Simulation summary

- freestanding HfO<sub>2</sub> membrane with (201) faces and 8 cation layers, derived from the antipolar orthorhombic Pbca polymorph, indexed on a 10.0 × 5.2 × 5.0 Å cell, with 3 H2O taken up on each face per 74 Å² cell: LDA on r²SCAN+rVV10 geometries (remark: not checked against measurements) excess energy over the bulk monoclinic (P21/c) polymorph and free H<sub>2</sub>O molecules at 0 K 170.1 meV per cation, energy of the parent bulk crystal relative to the bulk monoclinic (P21/c) phase 28.9 meV per cation
- freestanding Hf<sub>0.5</sub>Zr<sub>0.5</sub>O<sub>2</sub> membrane with (210) faces and 8 cation layers, derived from the antipolar orthorhombic Pbca polymorph, indexed on a 10.0 × 5.2 × 5.1 Å cell, Hf and Zr in alternate planes, with 3 H2O taken up on each face per 73 Å² cell: r²SCAN+rVV10 (remark: not checked against measurements) excess energy over the bulk monoclinic (P21/c) polymorph and free H<sub>2</sub>O molecules at 0 K 209.9 meV per cation, energy of the parent bulk crystal relative to the bulk monoclinic (P21/c) phase 22.0 meV per cation
- a free-standing (210) film of 8 cation layers cut from antipolar orthorhombic (Pbca) ZrO2, indexed on a 10.1 × 5.3 × 5.1 Å cell, with 6 H2O taken up on each face per 74 Å² cell: PBEsol on r²SCAN+rVV10 geometries (remark: not checked against measurements) excess energy over the bulk monoclinic (P21/c) polymorph and free H<sub>2</sub>O molecules at 0 K -70.0 meV per cation, energy of the parent bulk crystal relative to the bulk monoclinic (P21/c) phase 41.0 meV per cation